| crystal | symmetry | theory | result |
|---|---|---|---|
| C20H20Cu5N6O14 | #2 | r2SCAN+rVV10 | mean Bader atomic volume of copper 10.6 Å³; mean Bader atomic volume of carbon 9.1 Å³; mean Bader atomic volume of oxygen 15.5 Å³; mean Bader atomic volume of nitrogen 10.6 Å³; mean Bader atomic volume of hydrogen 4.7 Å³ |
| Sr2Pd4Sn3Si | #115 | r2SCAN meta-GGA | EFG V_zz (Sr) 0.71 ×10²¹ V/m²; asymmetry parameter of the electric field gradient at Sr 0.29; unsigned quadrupole coupling constant (QCC) of Sr 5.21 MHz; highest NQR transition frequency for Sr 0.862 MHz; EFG V_zz (Si) -3.16 ×10²¹ V/m²; asymmetry parameter of the electric field gradient at Si 0.00 |
| Nd6PuO12 | #148 | r2SCAN meta-GGA | closest Pu–O contact distance 2.08 Å; closest Nd–O contact distance 2.32 Å |
| C10H6Cl6HgN2 | #117 | r2SCAN+rVV10 | compression modulus 14 GPa |
| Ti2PdAl8 | #123 | r2SCAN meta-GGA | Im ε_inter at ħω = 0.5 eV 68; Im ε_inter at ħω = 0.75 eV 41; Im ε_inter at ħω = 1 eV 32; Im ε_inter at ħω = 1.25 eV 23; Im ε_inter at ħω = 1.5 eV 20; Im ε_inter at ħω = 2 eV 20 |
| C14H12Cl2O2 | P-1 | r2SCAN + spin-orbit coupling | spin splitting of the valence band 0.00 meV; k-linear spin-splitting coefficient of the valence band 0.00 eV Å; CB spin splitting 0.00 meV; k-linear conduction-band spin-splitting coefficient 0.00 eV Å |
| Zr12Co6Sb | #204 | r2SCAN meta-GGA | T_ord (mean field) 14 K; paramagnetic Curie–Weiss temperature 14 K; magnon band width 81 meV |
| SrPt3As | #99 | r2SCAN meta-GGA | mean Bader atomic volume of strontium 16.8 Å³; mean Bader atomic volume of platinum 21.3 Å³; mean Bader atomic volume of arsenic 16.1 Å³ |
| Sr2ZnReO6 | #87 | HSE06 hybrid DFT | largest sphere-integrated Re moment magnitude 0.44 Bohr magnetons |
| BiZr2O2 | #139 | r2SCAN meta-GGA | volume-specific absorption cross-section σ_abs/V of a small sphere in H₂O (400–700 nm) 11 μm²/μm³; volume-specific absorption cross-section σ_abs/V of a small sphere in H₂O (700–1350 nm) 5.7 μm²/μm³ |
| Ti4AgBi | Cmmm | r2SCAN meta-GGA | mean Bader atomic volume of titanium 14.9 Å³; mean Bader atomic volume of silver 23.0 Å³; mean Bader atomic volume of bismuth 28.6 Å³ |
| Zr2B | C2/m | r2SCAN meta-GGA | n(Zr 4d) per atom summed over filled states 3.0; centroid of the occupied Zr 4d PDOS (E_F = 0) -1.69 eV; n(B 2p) per atom summed over filled states 2.6; centroid of the occupied B 2p PDOS (E_F = 0) -2.71 eV |
| Ca2Pt6AlB | R-3m | r2SCAN meta-GGA | real part of the dielectric function at 633 nm 1.2; ε_2 at 633 nm 19 |
| Y3Pt12Sn | #123 | r2SCAN meta-GGA | Im ε_inter at ħω = 0.5 eV 57; Im ε_inter at ħω = 0.75 eV 35; Im ε_inter at ħω = 1 eV 29; Im ε_inter at ħω = 1.25 eV 23; Im ε_inter at ħω = 1.5 eV 23; Im ε_inter at ħω = 2 eV 26 |
| C15H12MoN2O6 | P-1 | r2SCAN+rVV10 | E_above_hull 258 meV/atom; crystal binding energy relative to isolated atoms 5.25 eV atom⁻¹; crystal density 1.92 g/cc |
| ZrNbNiP | #11 | r2SCAN meta-GGA | closest Ni–P contact distance 2.24 Å; closest Nb–Ni contact distance 2.58 Å; closest Zr–Ni contact distance 2.68 Å |
| GaAlS2 | C2/c | r2SCAN+rVV10 | average QTAIM charge of Ga 0.64 e; average QTAIM charge of Al 2.34 e; average QTAIM charge of S -1.49 e |
| Ba4ZnBi8 | #25 | r2SCAN+rVV10 | E_f -0.7 eV atom⁻¹ |
| ErZn3 | #62 | r2SCAN meta-GGA | worst-axis ρ_0λ 25.5 ×10⁻¹⁶ Ω m² |
| MoZnSn4 | I4/mcm | r2SCAN meta-GGA | site-resolved magnetic moment (Mo) 0.25 Bohr magnetons |
| TlNiAlF6 | #149 | r2SCAN+U | effective mass of holes in the a–b plane 2.1 m_e; hole mass parallel to the c-axis 1.1 m_e |
| NiRh4Al5 | #123 | r2SCAN meta-GGA | E_f -1.1 eV atom⁻¹ |
| Sr3Ag2Bi3 | #63 | r2SCAN+rVV10 | EFG V_zz (Ag) 5.10 ×10²¹ V/m²; asymmetry parameter of the electric field gradient at Ag 0.23 |
| La2AgAu | #31 | r2SCAN meta-GGA | mean Bader atomic volume of lanthanum 25.3 Å³; mean Bader atomic volume of silver 28.9 Å³; mean Bader atomic volume of gold 32.7 Å³ |